Computed values

[DFT-r2SCAN] Ni5Cu3Zn3 (space group P1): Ni 3d partial density of states at the Fermi level per eV per Ni atom = 0.87, Cu 3d partial density of states at the Fermi level per eV per Cu atom = 0.11, Zn 3d partial density of states at the Fermi level per eV per Zn atom = 0.011
[DFT-r2SCAN] Ba2SrMgIn2 (space group Pmc21): Ba 5d partial density of states at the Fermi level per eV per Ba atom = 1.05, Sr 4d partial density of states at the Fermi level per eV per Sr atom = 0.80, In 5s partial density of states at the Fermi level per eV per In atom = 0.042, In 5p partial density of states at the Fermi level per eV per In atom = 1.43
[r2SCAN+rVV10] Eu2CdP2 (space group Cmc21): Eu 5d partial density of states at the Fermi level per eV per Eu atom = 0.046, Eu 4f partial density of states at the Fermi level per eV per Eu atom = 0.22, Cd 4d partial density of states at the Fermi level per eV per Cd atom = 0.001, P 3p partial density of states at the Fermi level per eV per P atom = 0.021
[DFT-r2SCAN] La2AgSn (space group P21/m): La 5d partial density of states at the Fermi level per eV per La atom = 0.66, La 4f partial density of states at the Fermi level per eV per La atom = 0.061, Ag 4d partial density of states at the Fermi level per eV per Ag atom = 0.029, Sn 5s partial density of states at the Fermi level per eV per Sn atom = 0.015, Sn 5p partial density of states at the Fermi level per eV per Sn atom = 0.22
[r2SCAN+rVV10] Mg6IrBi2 (space group Immm): Ir 5d partial density of states at the Fermi level per eV per Ir atom = 0.15, Bi 6s partial density of states at the Fermi level per eV per Bi atom = 0.022, Bi 6p partial density of states at the Fermi level per eV per Bi atom = 0.36
[DFT-r2SCAN] SrZn3 (space group Cmcm): Sr 4d partial density of states at the Fermi level per eV per Sr atom = 0.69, Zn 3d partial density of states at the Fermi level per eV per Zn atom = 0.006
[DFT-r2SCAN] NbO2 (space group C2): Nb 4d partial density of states at the Fermi level per eV per Nb atom = 0.27, O 2p partial density of states at the Fermi level per eV per O atom = 0.032
[DFT-r2SCAN] CaYNiS3 (space group Cmcm): Ca 3d partial density of states at the Fermi level per eV per Ca atom = 0.036, Y 4d partial density of states at the Fermi level per eV per Y atom = 0.15, Ni 3d partial density of states at the Fermi level per eV per Ni atom = 1.33, S 3p partial density of states at the Fermi level per eV per S atom = 0.13
[DFT-r2SCAN] Ti4GaSnN2 (space group P-6m2): Ti 3d partial density of states at the Fermi level per eV per Ti atom = 0.83, Ga 4s partial density of states at the Fermi level per eV per Ga atom = 0.009, Ga 4p partial density of states at the Fermi level per eV per Ga atom = 0.16, Sn 5s partial density of states at the Fermi level per eV per Sn atom = 0.018, Sn 5p partial density of states at the Fermi level per eV per Sn atom = 0.16, N 2p partial density of states at the Fermi level per eV per N atom = 0.049
[DFT-r2SCAN] Fe2Pd9Sn (space group P4/mmm): Fe 3d partial density of states at the Fermi level per eV per Fe atom = 0.25, Pd 4d partial density of states at the Fermi level per eV per Pd atom = 0.41, Sn 5s partial density of states at the Fermi level per eV per Sn atom = 0.091, Sn 5p partial density of states at the Fermi level per eV per Sn atom = 0.23
[DFT-r2SCAN] HfCo6Si4 (space group P-6m2): Hf 5d partial density of states at the Fermi level per eV per Hf atom = 0.31, Co 3d partial density of states at the Fermi level per eV per Co atom = 0.54, Si 3p partial density of states at the Fermi level per eV per Si atom = 0.12
[DFT-r2SCAN] Pt2InSb (space group P-6m2): Pt 5d partial density of states at the Fermi level per eV per Pt atom = 0.25, In 5s partial density of states at the Fermi level per eV per In atom = 0.060, In 5p partial density of states at the Fermi level per eV per In atom = 0.23, Sb 5s partial density of states at the Fermi level per eV per Sb atom = 0.062, Sb 5p partial density of states at the Fermi level per eV per Sb atom = 0.48